DFT results

Crystal & System & Theory & Remark & Energy barrier for hopping into an adjacent Ta vacancy [eV] \\
\hline
Pt_Ta in a-Ta39Al14N47 & averaged over the different sites & PBEsol on r2SCAN geometries & not checked against measurements; a learned potential made the glass; some hops don't start from their lowest state; sites were chosen for an easy hop of the host's atom & 1.13 \\